First-principles data

crystal  symmetry  case  functional  remark  result
Cu3V2O8  P21/c  Ta substituting for V, 1 in 4  r2SCAN+rVV10  not the ground state; doubtful: it includes the strain energy of another functional's geometry  substitution energy -0.98 eV
Ti2Ir9Co  P4/mmm  Au substituting for Ir (site 1 of 4), 1 in 36  r²SCAN  not the ground state; doubtful  substitution energy 0.91 eV
CoNi₂Pd(110)  P4/mmm, no. 123  9.1 Å film  HSE12s  doubtful: it includes the strain energy of another functional's geometry  γ_surf 0.76 J m⁻²
LiNbO3-type lithium metatantalate  -  Ru_{Li}, 1 in 8  r²SCAN  -  cell length a 5.117 Å; c lattice constant 13.97 Å; average bond length at the dopant site (6 nearest neighbors) 2.128 Å; relative change in volume per atom 0.436 %
Cs2AgAs  Cmcm  -  HSE06  -  calculated width of the largest electronic gap close to E_F 1.659 eV; calculated gap between the highest occupied and lowest unoccupied levels 1.659 eV
RuSn₂  I4/mcm, no. 140  Pt_{Sn}, 1 in 16  r²SCAN  -  cell length a 6.335 Å; c lattice constant 5.780 Å; average bond length at the dopant site (15 nearest neighbors) 3.182 Å; relative change in volume per atom -1.276 %
Cu₂IrMg₃  P3̄m1, no. 164  Fe_{Cu} (site 3 of 3), 1 in 12  PBEsol  -  spin polarization near E_F -16.30 %; M_tot per cell 3.107 μ_B; max. atomic spin moment m_s 2.801 μ_B
CoHfNbSi₂  C2/m, no. 12  Ge_{Si} (next to 3 Co, 4 Hf, 1 Nb and 1 Si), 1 in 12  r²SCAN  -  cell length a 9.624 Å; b lattice parameter 3.834 Å; c lattice constant 9.199 Å; average bond length at the dopant site (9 nearest neighbors) 2.585 Å; relative change in volume per atom 0.608 %
rock-salt scandium monosulphide  -  -  vdW-DF2  -  mean density of states in a window of roughly ±0.4 eV centred on E_F 0.672 states/eV per atom
Ga₅Ti₄V(110)  P4/mmm, no. 123  3.9 Å film  r²SCAN  -  mean density of states in a window of roughly ±0.2 eV centred on E_F 0.429 states/eV per atom; spin polarization near E_F 39.16 %; max. atomic spin moment m_s 2.301 μ_B
Co₂CrTi  P4/mmm, no. 123  neutral Va_{Ti}, 32-atom cell  PBEsol  -  mean density of states in a window of roughly ±0.4 eV centred on E_F 0.916 states/eV per atom; spin polarization near E_F 62.76 %; M_tot per cell 29.15 μ_B; max. atomic spin moment m_s 2.118 μ_B
PScSr(100)  P4/nmm, no. 129  10.4 Å film  r2SCAN+SOC  -  work function Φ 3.17 eV
Al₂Pd₉Ti  P4/mmm, no. 123  -  r²SCAN  -  cell length a 3.889 Å; c lattice constant 11.58 Å
BiNbO4  P-1  Ru substituting for Nb (site 1 of 2), 1 in 4  r²SCAN  -  M_tot per cell 3 μ_B; max. atomic spin moment m_s 1.598 μ_B
Al₂AuZr  P4/mmm, no. 123  Li_{Au}, 1 in 8  r²SCAN  -  substitution energy 1.04 eV
Bi₂OSc₄  I4/mmm, no. 139  -  r²SCAN  doubtful: it relaxed to a cell whose proportions differ from the given one's by over 8%  volume per atom 21.1 Å³ per atom
Mg2BN2Br  -  (010) film, about 10 Å thick, with P for the outermost B  HSE06  -  electron affinity (EA) 2.64 eV
AuLa₃Zn₂  P4/mmm, no. 123  -  HSE06  -  calculated bandgap energy 0.00 eV
AlCo₂Ta₂  P4/mbm, no. 127  -  PBEsol+DMFT  -  maximum dynamically screened moment of a d shell in the paramagnetic state 0.142 μ_B; instantaneous d-shell moment (maximum over sites) 1.424 μ_B; quasiparticle mass renormalisation 1.205
Hf2Ti2SnS10  -  Cl substituting for S (next to 1 Sn and 2 Ti) in a sheet, 1 in 30  r2SCAN+rVV10  -  work function Φ 5.63 eV
In2Si2P3Br3  -  Cd substituting for In in a sheet, 25% Cd  r²SCAN  -  geometric thickness (center to center of the outermost atoms) 4.386 Å; average bond length at the dopant site (3 nearest neighbors) 2.489 Å; change in the in-plane area per atom -0.514 %
PbGe4  Imm2  -  LDA  -  mean density of states in a window of roughly ±0.4 eV centred on E_F 0.116 states/eV per atom
RbSnCl2I  P-1  (110) surface, 13.8 Å film  PBEsol  -  E_vac − E_VBM 5.99 eV
Y2PdAg  P4/mmm  (110) surface, 14.9 Å film  r2SCAN+rVV10  doubtful  mean density of states in a window of roughly ±0.2 eV centred on E_F 0.652 states/eV per atom
AgCaLaTe₃(110)  P2₁/m, no. 11  7.7 Å film  HSE06  -  E_vac − E_VBM 4.82 eV
Rh₃Ti  -  film with its surfaces parallel to the (111) planes, about 13 Å thick, with Ir for the outermost Rh  HSE06  -  work function Φ 4.92 eV
B₂BaPt₈Sr  P6/mmm, no. 191  C_{B}, 1 in 6  HSE06  -  mean density of states in a window of roughly ±0.4 eV centred on E_F 0.320 states/eV per atom
Cu₄Ge₂Mn₃(101̄0)  P6̄2m, no. 189  12.0 Å film  PBEsol  -  mean density of states in a window of roughly ±0.2 eV centred on E_F 0.492 states/eV per atom; spin polarization near E_F -7.73 %; max. atomic spin moment m_s 3.479 μ_B
In₆La₅Y  Immm, no. 71  -  MS-PBEl  -  mean density of states in a window of roughly ±0.4 eV centred on E_F 0.678 states/eV per atom
Mg4IrPdGe2  P-6m2  -  LDA  -  mean density of states in a window of roughly ±0.4 eV centred on E_F 0.193 states/eV per atom
BeFr₂Se₂  Ibam, no. 72  Cu_{Be}, 1 in 6  Hartree-Fock  -  M_tot per cell 1 μ_B; max. atomic spin moment m_s 0.959 μ_B
phi-Al₁₀Mn₃  -  -  PET-OMat-S (machine-learned potential)  -  E_f -0.26 eV atom⁻¹